Calculated properties

1. Pd2Si2Tb (001) (I4/mmm), terminated by half a layer of Tb over Si: r²SCAN workfunction 2.9 eV
2. TbCo4B4 (P42/nmc), (001) surface, ending in Tb over 2 Co: r²SCAN workfunction 2.3 eV